Simulation summary

- TbNiHg (Cmcm, #63): DFT-PBEsol (remark: 4f moments left out) net magnetic moment μ 0.0 μB per atom
- SmCo2B2 (I4/mmm, #139): DFT-r2SCAN (remark: 4f moments left out) net magnetic moment μ 0.0 μB per atom
- Pb2SCl2 (P-3m1, #164): r²SCAN+rVV10 net magnetic moment μ 0.0 μB per atom
- Nb2TcRhAs2 (Pmc2_1, #26): DFT-r2SCAN net magnetic moment μ 0.0 μB per atom